First-principles data

Within rev-vdW-DF2, the band of the rock of CH3 bonded to N (mixed with the N-C stretch of CH2 bonded to C and N; N-C stretch of CH3 bonded to N; the 2nd highest in wavenumber of 3 such; 6 modes per cell) at the reacting site after the step Hf(NEtMe)4 → Hf(NEtMe)3* + NEtMe* on clean β-Si3N4(0001) surface (1.5 nm² cell) (remark: such values missed their lab check in r2SCAN+rVV10; the product may have lower forms) is found to have a mean harmonic wavenumber weighted by IR intensity of 1122 cm^-1. A pair made of an interstitial F atom and Mg replacing Ga in wurtzite gallium(III) nitride (charge 0, Cs symmetry, local vibrational mode: the highest of 6, mainly a stretch of N-F) was studied in PBEsol at r²SCAN's lattice, where its harmonic vibrational frequency equals 760 cm^-1. The band of the rock of CH3 bonded to N (mixed with the bend of NH bonded to Hf and N; the lower in wavenumber of 2 such; one mode per cell) at the reacting site after the step O-HfCl3* + Me2NNH2 → O-HfCl2(NHNMe2)* + HCl (earlier: HfCl4 binds at O-H and loses Cl as HCl) on Q³ α-cristobalite SiO2(101) surface (4.9 SiOH nm⁻²) (1.6 nm² cell) was studied in PBEsol (remark: such values missed their lab check in r2SCAN+rVV10; the product may have lower forms), where its harmonic frequency equals 1103 cm^-1. The band of the bend of OH bonded to In and Zr (the 3rd highest in wavenumber of 3 such; one mode per cell) at the reacting site after the step O-ZrCl3* + H2O → O-ZrCl2(OH)* + HCl (earlier: ZrCl4 binds at O-H and loses Cl as HCl) on amorphous InGaZnO4 surface with 6.9 OH groups per nm² (1.2 nm² cell) was studied in r²SCAN+rVV10 (remark: such values missed their lab check in r2SCAN+rVV10; one small patch, and a learned potential made the glass; other bonds also changed, which the equation doesn't show; the product may have lower forms), where its harmonic frequency equals 788 cm^-1 and its harmonic wavenumber after deuteration (H → D) equals 617 cm^-1. Within rev-vdW-DF2, the band of the bend of SiH bonded to three Si (2 modes per cell) at the reacting site after the step BH3(g) → BH2* + H* (at two neighbouring top atoms (bare Si and bare Si)) on Si(111) slab with H atoms on the remaining surface sites (1.2 nm² cell) (remark: the product may have lower forms) is found to have a mean harmonic wavenumber weighted by IR intensity of 606 cm^-1. The band of the bend of CH bonded to two C and Ru (mixed with the C-C stretch of CH bonded to two C and Ru; the 3rd highest in wavenumber of 6 such; 2 modes per cell) at the reacting site after the step RuCp2 → Ru(C5H5)* + C5H5* on clean (111) surface of copper (0.9 nm² cell) was studied in PBEsol (remark: such values missed their lab check in r2SCAN+rVV10; the product may have lower forms), where its mean harmonic wavenumber weighted by IR intensity equals 1025 cm^-1. Within PBEsol, the band of the wag of H bonded to Ru and Si (the higher in wavenumber of 2 such; one mode per cell) at the reacting site before the step Cl* + SiH3* → SiH3Cl (earlier: SiH3Cl dissociates at its bond to Cl) on clean (0001) surface of ruthenium (1.0 nm² cell) (remark: such values missed their lab check in r2SCAN+rVV10) is found to have a harmonic frequency of 421 cm^-1. Within r²SCAN+rVV10, a loss peak (mostly the O-H stretch of hydrogen-bonded OH bonded to two Hf) in the infrared difference spectrum (after less before, reacting groups only, field normal to the surface, 20 cm-1 line width) of the step O-H* + InMe3 → O-InMe2* + CH4 on hydroxylated monoclinic HfO2(-111), with 2.3 terminal OH and 2.3 bridging OH per nm² (1.3 nm² cell) (remark: such values missed their lab check in r2SCAN+rVV10; noisy force constants; the product may have lower forms) is found to have a harmonic frequency of 3112 cm^-1. A pair made of an interstitial H atom and Hf replacing Al in theta-aluminium oxide (charge 0, Cs symmetry, local vibrational mode: the 2nd highest of 3) was studied in PBEsol at r²SCAN's lattice, where its harmonic vibrational frequency (100-site supercell, single k-point) equals 1430 cm^-1. The band of the C-C stretch of CH bonded to two C and Co (mixed with the bend of CH bonded to two C and Co; the higher in wavenumber of 2 such; 2 modes per cell) at the reacting site after the step CoCp(CO)2 → Co(C5H5)(CO)* + CO* on bare Mo(110) (1.1 nm² cell) was studied in r²SCAN+rVV10 (remark: such values missed their lab check in r2SCAN+rVV10; the product may have lower forms), where its mean harmonic wavenumber weighted by IR intensity equals 1360 cm^-1 and its harmonic wavenumber after deuteration (H → D) equals 1336 cm^-1. The band of the umbrella of CH3 bonded to Pt (2 modes per cell) at the reacting site after the step Pt(MeCp)Me3 → Pt(MeCp)Me2* + Me* on clean (111) surface of iridium (1.0 nm² cell) was studied in rev-vdW-DF2 (remark: such values missed their lab check in r2SCAN+rVV10; other bonds also changed, which the equation doesn't show; the product may have lower forms), where its mean harmonic wavenumber weighted by IR intensity equals 1181 cm^-1.